Calculated properties

At the DFT-PBEsol level, a Zr dopant on a Nb site (Zr_{Nb}) in TiNbSi₄ (#22) (sublattice concentration 1/6) shows an average DOS within approximately ±0.4 eV of the Fermi level of 0.270 states/eV per atom.
At the r2SCAN+D3(BJ) level, LaCd4 (Fmmm) shows an average DOS within approximately ±0.4 eV of the Fermi level of 0.632 states/eV per atom.
At the DFT (LDA) level, LaPd₂In (#194) shows an average DOS within approximately ±0.4 eV of the Fermi level of 0.528 states/eV per atom.
At the DFT-r2SCAN level, Ge substituting for P in ErP (Fm-3m) (12.5% Ge) (remark: doubtful: the cells may be in different spin or electronic states, so their differences needn't come from the stated change) shows an average DOS within approximately ±0.4 eV of the Fermi level of 0.860 states/eV per atom, a DOS spin polarization near E_F of -62.93 %, a net spin magnetic moment per cell of 23.54 Bohr magnetons and a maximum local spin moment of 2.948 Bohr magnetons.
According to rev-vdW-DF2, V₃Bi₂ (#166) has an average DOS within approximately ±0.4 eV of the Fermi level of 0.942 states/eV per atom.
According to optB88-vdW, Pb substituting for In in Sr2Pd2In (C2/c) (25% Pb) has an average DOS within approximately ±0.4 eV of the Fermi level of 0.485 states/eV per atom.
At the optB88-vdW level, the neutral Se vacancy (V_{Se}) (site 3 of 4) in TaW₃Se₄Te₄ (#156) (36 atoms per supercell) shows an average DOS within approximately ±0.4 eV of the Fermi level of 0.357 states/eV per atom.
At the DFT-PBE level, ordered LuSe₀.₂₅S₀.₇₅ (#221) shows an average DOS within approximately ±0.4 eV of the Fermi level of 0.413 states/eV per atom, a modulus of rigidity (Hill average) of 35.98 GPa, a Hill Young's modulus E_H of 96.08 GPa, a Γ-point frequency of the computational cell's topmost phonon branch of 263.5 1/cm and a mixing energy relative to LuS and LuSe in the Fm3̄m structure of 22.09 meV per atom.